First-principles data

[BEEF-vdW] RhPt2Zn3 (space group P4/mmm): lowest optical phonon frequency at Γ (imaginary shown as negative) = 75.63 1/cm
[SevenNet-0+D3(BJ) (machine-learned potential)] SrMgBiI (space group R3̄m): lowest optical phonon frequency at Γ (imaginary shown as negative) = 23.99 1/cm
[PBEsol] TiCoAl (space group Cmcm): lowest optical phonon frequency at Γ (imaginary shown as negative) = 180.4 1/cm
[MACE-MPA-0 (machine-learned potential)] Ti2CrCo (space group Fm-3m): lowest optical phonon frequency at Γ (imaginary shown as negative) = 211.9 1/cm
[Stillinger-Weber (force field)] Hg3ZnSe2Te2 (space group R3m): lowest optical phonon frequency at Γ (imaginary shown as negative) = 29.27 1/cm
[r2SCAN] CaMgCu (space group Pbcm): lowest optical phonon frequency at Γ (imaginary shown as negative) = 40.84 1/cm
[PET-OMat-S (machine-learned potential)] CsVSSe2 (space group P-1): lowest optical phonon frequency at Γ (imaginary shown as negative) = 40.35 1/cm
[PBEsol] MnCu₂Zn₆ (space group C2/m) (remark: not the ground state): lowest optical phonon frequency at Γ (imaginary shown as negative) = 111.2 1/cm
[PBEsol] KHBr₂ (space group P6₃/mmc): lowest optical phonon frequency at Γ (imaginary shown as negative) = 10.06 1/cm
[PBEsol] Cd₂ZnTe₃ (space group C2): lowest optical phonon frequency at Γ (imaginary shown as negative) = 36.29 1/cm
[PET-MAD-S 1.6 (machine-learned potential)] Hg₃STe₂ (space group Imm2): lowest optical phonon frequency at Γ (imaginary shown as negative) = 19.03 1/cm
[PET-OMat-S (machine-learned potential)] Ti₂Nb₂C₃ (space group C2/m): lowest optical phonon frequency at Γ (imaginary shown as negative) = 192.3 1/cm
[SevenNet-l3i5+D3(BJ) (machine-learned potential)] SrGeOSe₂ (space group P2₁2₁2₁): lowest optical phonon frequency at Γ (imaginary shown as negative) = 24.93 1/cm
[PET-MAD-S 1.6 (machine-learned potential)] Cd₂ZnS₂Te (space group Imm2): lowest optical phonon frequency at Γ (imaginary shown as negative) = 45.35 1/cm
[PBEsol] InSnSe₃ (space group P1̄): lowest optical phonon frequency at Γ (imaginary shown as negative) = 29.69 1/cm
[PBEsol] Ta₂CoAl₃ (space group P6₃/mmc): lowest optical phonon frequency at Γ (imaginary shown as negative) = 67.17 1/cm
[SevenNet-0 (machine-learned potential)] YNb₂O₆ (space group C2/m): lowest optical phonon frequency at Γ (imaginary shown as negative) = 58.39 1/cm
[PBEsol] ZrMo₂B₄ (space group Immm): lowest optical phonon frequency at Γ (imaginary shown as negative) = 188.7 1/cm
[PBEsol] SrRuAlO₆ (space group P312): lowest optical phonon frequency at Γ (imaginary shown as negative) = 117.9 1/cm
[PET-OMat-S (machine-learned potential)] HfCoAl (space group P-62m): lowest optical phonon frequency at Γ (imaginary shown as negative) = 98.61 1/cm
[MEAM (force field)] PdNi₄ (space group I4/mmm): lowest optical phonon frequency at Γ (imaginary shown as negative) = 108.3 1/cm
[PET-OMat-S (machine-learned potential)] NiCuTe (space group P4/nmm): lowest optical phonon frequency at Γ (imaginary shown as negative) = 64.89 1/cm
[PBEsol] Hf₂CrN₃ (space group I4/mmm): lowest optical phonon frequency at Γ (imaginary shown as negative) = 112.5 1/cm
[PBEsol] FeNbGe₂ (space group P4/nmm): lowest optical phonon frequency at Γ (imaginary shown as negative) = 109.7 1/cm
[PBEsol] Ti₂Nb₂CN₃ (space group P4/mmm): lowest optical phonon frequency at Γ (imaginary shown as negative) = 136.7 1/cm
[r2SCAN] Fe₁₃Si₂ (space group C2/m) (remark: doubtful): lowest optical phonon frequency at Γ (imaginary shown as negative) = 141.8 1/cm
[PBEsol+D3] Rb₂CdF₄ (space group I4/mmm): lowest optical phonon frequency at Γ (imaginary shown as negative) = 71.34 1/cm
[PET-OMat-S (machine-learned potential)] Zr₆GaBi₂ (space group P6̄2m): lowest optical phonon frequency at Γ (imaginary shown as negative) = 79.49 1/cm
[rVV10] ZnMoO₄ (space group C2/c): lowest optical phonon frequency at Γ (imaginary shown as negative) = 63.82 1/cm
[PBEsol] CaScAu₄ (space group P4/mmm): lowest optical phonon frequency at Γ (imaginary shown as negative) = 59.72 1/cm
[PET-MAD-S 1.6 (machine-learned potential)] Cs₂Cd₂SPo₂ (space group C2/m): lowest optical phonon frequency at Γ (imaginary shown as negative) = 30.31 1/cm
[PET-OMat-S (machine-learned potential)] Mn₂Fe₅ (space group P1̄): lowest optical phonon frequency at Γ (imaginary shown as negative) = 151.1 1/cm